Calculated properties

Crystal & Space group & lab value & Method & Bulk modulus [GPa] \\
\hline
monoclinic TaNbCo2 & No. 11 & - & MACE-MPA-0 (machine-learned potential) & 214 \\
orthorhombic CdZn2Te3 & No. 36 & - & PET-OMat-S (machine-learned potential) & 40 \\
orthorhombic Ag2GeSiTe4 & No. 42 & - & PBEsol & 39 \\
cubic Zr3SnO8 & No. 215 & - & r2SCAN & 228 \\
orthorhombic Sr2Ga3 & No. 63 & - & r2SCAN & 40 \\
tetragonal K4LiAg3Se4 & No. 121 & - & PBEsol & 30 \\
rhombohedral Hg3ZnSe2Te2 & No. 160 & - & MACE-MPA-0 (machine-learned potential) & 39 \\
cubic Hf4Si3Ge & No. 221 & - & r2SCAN & 124 \\
orthorhombic Ti2Ta2Pt4Al3Cu5 & No. 42 & - & PET-OMat-S (machine-learned potential) & 160 \\
cubic MgFe3C & No. 221 & - & PBEsol & 214 \\
monoclinic Sr3Al2Sn4 & No. 12 & - & MACE-MPA-0 (machine-learned potential) & 37 \\
cubic Fe & No. 225 & Fe (bcc, Im-3m): bulk modulus 160 GPa & PBEsol & 320 \\